cubic Zn7MgSe8 [F-43m, cubic], point defect Pb_Zn, alloy with ordered site occupancy, 4b crystallographic site with 4 adjacent selenium atoms, 2.47 Å away on average by r2SCAN => Pb–Se nearest-neighbour bond length for charge +2 2.66 Å, off-center displacement of Pb (charge state +2) 0.05 Å
tetragonal ZnMgSe2 [P-4m2, tetragonal], point defect Pb_Zn, alloy with ordered site occupancies by DD-RSH-CAM => Pb–Se nearest-neighbour bond length for charge +2 2.62 Å, off-center displacement of Pb (charge state +2) 0.01 Å, Pb–Se nearest-neighbour bond length for charge +1 2.75 Å, off-center displacement of Pb (charge state +1) 0.02 Å, Pb–Se nearest-neighbour bond length for charge 0 2.86 Å, off-center displacement of Pb (charge state 0) 0.03 Å